With r2SCAN+rVV10, we obtain for Sc2CuKS4 (10-14) (R3m) a surface energy of 0.6 J/m^2.